DFT results

RhSi [Pnma], Al solute, chemical potentials bounded by the elemental phases or spontaneous vacancy formation, competing compounds not considered by optB86b-vdW on r2SCAN geometries (remark: the same calculation in r2SCAN missed its lab check) => equilibrium activation energy for diffusion by the Si vacancy mechanism, relative to its most stable site (Rh-rich limit) 2.31 eV, Si-rich equilibrium activation enthalpy of diffusion via V_Si, with its most stable site as the zero of energy 4.00 eV
TiSi2 [Cmcm], Au solute, chemical potentials bounded by the elemental phases or spontaneous vacancy formation, competing compounds not considered by DFT-r2SCAN (remark: this method missed its lab check) => equilibrium activation energy for diffusion by the Si vacancy mechanism, relative to its most stable site (Ti-rich limit) 1.26 eV, Si-rich equilibrium activation enthalpy of diffusion via V_Si, with its most stable site as the zero of energy 1.97 eV
TiSi [Pnma], Zn solute, chemical potentials bounded by the elemental phases or spontaneous vacancy formation, competing compounds not considered by RPBE on r2SCAN geometries (remark: the same calculation in r2SCAN missed its lab check) => equilibrium activation energy for diffusion by the Si vacancy mechanism, relative to its most stable site (Ti-rich limit) 3.85 eV, Si-rich equilibrium activation enthalpy of diffusion via V_Si, with its most stable site as the zero of energy 5.33 eV